monoclinic ZrO2 (P21/c), Pd on Zr's site, in its lowest form at each charge; r2SCAN (remark: not checked against measurements); relaxation volume (charge 0): -1.0 Å³; slope of the formation energy with tensile biaxial strain in the (001) plane (charge 0): 95 meV/%; slope of the formation energy with tensile strain under uniaxial stress along [100] (charge 0): -6 meV/%
diamond cubic Si (Fd-3m), B on Si's site next to a vacancy of Si, in its lowest form at each charge; r2SCAN; relaxation volume (charge +1, Fermi level at the valence band top): -16.8 Å³; relaxation volume (charge +1, Fermi level at the conduction band bottom): -19.7 Å³; slope of the formation energy with tensile biaxial strain in the (001) plane (charge +1, Fermi level at the valence band top): 129 meV/%; slope of the formation energy with tensile strain under uniaxial stress along [110] (charge +1, Fermi level at the valence band top, minimum over orientations): 14 meV/%; slope of the formation energy with tensile strain under uniaxial stress along [110] (charge +1, Fermi level at the valence band top, maximum over orientations): 107 meV/%
fluorite-type CoSi$_2$ (Fm$\bar{3}$m, no. 225), vacancy–Ta complex ($\mathrm{V_{Co}}$–$\mathrm{Ta_{Co}}$), minimum-energy geometry along the jump path; PBEsol (remark: not checked against measurements); relaxation volume: 8.7 Å³
α-Al2O3 (R-3c), Hf on Al's site, in its lowest form at each charge; r2SCAN (remark: not checked against measurements); relaxation volume (charge +1, Fermi level at the valence band top): 10.3 Å³; relaxation volume (charge +1, Fermi level at the conduction band bottom): 18.2 Å³; slope of the formation energy with tensile biaxial strain in the (001) plane (charge +1, Fermi level at the valence band top): -204 meV/%; slope of the formation energy with tensile strain under uniaxial stress along [100] (charge +1, Fermi level at the valence band top): -72 meV/%
m-HfO$_2$, As atom occupying an O lattice site, lowest-energy configuration for each charge state; r2SCAN (remark: not checked against measurements); relaxation volume (charge +1, Fermi level at the valence band top): 8.8 Å³; relaxation volume (charge +1, Fermi level at the conduction band bottom): 9.7 Å³; slope of the formation energy with tensile biaxial strain in the (001) plane (charge +1, Fermi level at the valence band top): -301 meV/%; slope of the formation energy with tensile strain under uniaxial stress along [100] (charge +1, Fermi level at the valence band top): -60 meV/%
cubic Pt-Al compound PtAl$_2$ (Fm$\bar{3}$m, no. 225), interstitial Cl atom; r2SCAN (remark: a host atom left its site as it relaxed); relaxation volume (192-site supercell): 24.4 Å³; distance from the defect atom to the nearest Al atom: 2.27 Å; Bader charge of the Cl defect atom: -0.88 e
monoclinic Ga$_2$O$_3$, interstitial C atom, lowest-energy configuration for each charge state; DD-r2SCAN (remark: not checked against measurements); relaxation volume (charge +4, Fermi level at the valence band top): 13.6 Å³; relaxation volume (charge +4, Fermi level at the conduction band bottom): 42.3 Å³; slope of the formation energy with tensile biaxial strain in the (001) plane (charge +4, Fermi level at the valence band top): -100 meV/%; slope of the formation energy with tensile strain under uniaxial stress along [100] (charge +4, Fermi level at the valence band top): 62 meV/%
B2 RuAl (Pm-3m), Sn on Ru's site; PBEsol (remark: not checked against measurements); relaxation volume: 8.4 Å³; slope of the formation energy with tensile biaxial strain in the (001) plane: -121 meV/%; slope of the formation energy with tensile strain under uniaxial stress along [100]: -41 meV/%
4H-SiC, N–F complex ($\mathrm{N_{C}}$–$\mathrm{F_{C}}$), lowest-energy configuration for each charge state; HSE06 (remark: not checked against measurements); relaxation volume (charge -1, Fermi level at the valence band top): 6.0 Å³; relaxation volume (charge -1, Fermi level at the conduction band bottom): 5.7 Å³; slope of the formation energy with tensile biaxial strain in the (001) plane (charge -1, Fermi level at the valence band top): -10 meV/%; slope of the formation energy with tensile strain under uniaxial stress along [100] (charge -1, Fermi level at the valence band top, minimum over orientations): -23 meV/%; slope of the formation energy with tensile strain under uniaxial stress along [100] (charge -1, Fermi level at the valence band top, maximum over orientations): 25 meV/%
Au (Fm-3m), Cu on Au's site; r2SCAN (remark: the same calculation in PBEsol missed its lab check); relaxation volume: -5.1 Å³; slope of the formation energy with tensile biaxial strain in the (111) plane: 26 meV/%; slope of the formation energy with tensile strain under uniaxial stress along [100]: 3 meV/%
monoclinic InGaZnO$_4$ (indium gallium zinc oxide) (P2/m, no. 10), vacancy–Hf complex ($\mathrm{V_{Zn}}$–$\mathrm{Hf_{In}}$), cation-ordered supercell, global-minimum configuration found per charge state; r2SCAN (remark: not checked against measurements); relaxation volume (charge -1, Fermi level at the valence band top): -3.4 Å³; relaxation volume (charge -1, Fermi level at the conduction band bottom): -6.6 Å³; slope of the formation energy with tensile biaxial strain in the (001) plane (charge -1, Fermi level at the valence band top): -79 meV/%; slope of the formation energy with tensile strain under uniaxial stress along [100] (charge -1, Fermi level at the valence band top): -41 meV/%
fcc Ni, substitutional Ir impurity; PBEsol (remark: the same calculation in RPBE missed its lab check); relaxation volume: 4.7 Å³; slope of the formation energy with tensile biaxial strain in the (111) plane: -95 meV/%; slope of the formation energy with tensile strain under uniaxial stress along [100]: -18 meV/%
alpha-quartz SiO2 (P3221), B on Si's site next to B on Si's site, in its lowest form at each charge; DD-r2SCAN (remark: the pair may not be bound; not checked against measurements); relaxation volume (charge -2, Fermi level at the valence band top): -29.8 Å³; relaxation volume (charge -2, Fermi level at the conduction band bottom): -71.1 Å³; slope of the formation energy with tensile biaxial strain in the (001) plane (charge -2, Fermi level at the valence band top): 101 meV/%; slope of the formation energy with tensile strain under uniaxial stress along [100] (charge -2, Fermi level at the valence band top, minimum over orientations): 30 meV/%; slope of the formation energy with tensile strain under uniaxial stress along [100] (charge -2, Fermi level at the valence band top, maximum over orientations): 67 meV/%
C (Fd-3m), O on C's site next to O on C's site, in its lowest form at each charge; DD-r2SCAN; relaxation volume (charge +1, Fermi level at the valence band top): 4.2 Å³; relaxation volume (charge +1, Fermi level at the conduction band bottom): 5.1 Å³; slope of the formation energy with tensile biaxial strain in the (001) plane (charge +1, Fermi level at the valence band top, minimum over orientations): -289 meV/%; slope of the formation energy with tensile biaxial strain in the (001) plane (charge +1, Fermi level at the valence band top, maximum over orientations): -84 meV/%; slope of the formation energy with tensile strain under uniaxial stress along [110] (charge +1, Fermi level at the valence band top, minimum over orientations): -169 meV/%; slope of the formation energy with tensile strain under uniaxial stress along [110] (charge +1, Fermi level at the valence band top, maximum over orientations): 85 meV/%
beta-Si$_3$N$_4$, interstitial Pt atom, minimum-energy geometry along the jump path; HSE06 (remark: not checked against measurements); relaxation volume (charge 0): 3.4 Å³
khatyrkite (CuAl$_2$), Ag atom occupying a Cu lattice site; RPBE (remark: not checked against measurements); relaxation volume: 9.3 Å³; slope of the formation energy with tensile biaxial strain in the (001) plane: -56 meV/%; slope of the formation energy with tensile strain under uniaxial stress along [100]: -18 meV/%
hexagonal La$_2$O$_3$ (P$\bar{3}$m1, no. 164), Mn atom occupying a La lattice site, lowest-energy configuration for each charge state; r2SCAN (remark: not checked against measurements); relaxation volume (charge 0): -5.3 Å³
rock-salt TiN (Fm-3m), Zr on Ti's site; RPBE (remark: not checked against measurements); relaxation volume: 5.9 Å³; slope of the formation energy with tensile biaxial strain in the (001) plane: -148 meV/%; slope of the formation energy with tensile strain under uniaxial stress along [100]: -60 meV/%
alpha-MoSi2 (I4/mmm), In on Mo's site; PBEsol (remark: not checked against measurements); relaxation volume: 11.1 Å³; slope of the formation energy with tensile biaxial strain in the (001) plane: -312 meV/%; slope of the formation energy with tensile strain under uniaxial stress along [100]: -116 meV/%
cubic Os-Al compound OsAl (Pm$\bar{3}$m, no. 221), F at a vacancy trap on the Al sublattice, 2-fold Al-coordinated F, one Os atom transferred from the Os to the Al sublattice; r2SCAN (remark: rough, from a coarse k-mesh); relaxation volume: 3.4 Å³
monoclinic ordered Hf$_{0.5}$Zr$_{0.5}$O$_2$ (Pc, no. 7), W atom occupying a Hf lattice site, alloy with ordered site occupancies, energetically preferred defect structure taken separately for each charge; r2SCAN (remark: not checked against measurements); relaxation volume (charge 0): -2.3 Å³
Cu (Fm-3m), Pt on Cu's site next to a vacancy of Cu, in the lowest form on its migration path; PBEsol (remark: this method missed its lab check); relaxation volume: 0.2 Å³
zinc-blende GaAs (F-43m), interstitial Sn, in the lowest form on its migration path; PBEsol (remark: a rival form or path lies close; the same calculation in r2SCAN missed its lab check); relaxation volume (charge +2, Fermi level at the valence band top): 33.8 Å³; relaxation volume (charge +2, Fermi level at the conduction band bottom): 68.1 Å³
c-In$_2$O$_3$, vacancy on the In sublattice, lowest-energy configuration for each charge state; DD-r2SCAN (remark: not checked against measurements); relaxation volume (charge -3, Fermi level at the valence band top): 9.2 Å³; relaxation volume (charge -3, Fermi level at the conduction band bottom): -7.9 Å³; slope of the formation energy with tensile biaxial strain in the (001) plane (charge -3, Fermi level at the valence band top): -106 meV/%; slope of the formation energy with tensile strain under uniaxial stress along [110] (charge -3, Fermi level at the valence band top, minimum over orientations): -68 meV/%; slope of the formation energy with tensile strain under uniaxial stress along [110] (charge -3, Fermi level at the valence band top, maximum over orientations): -5 meV/%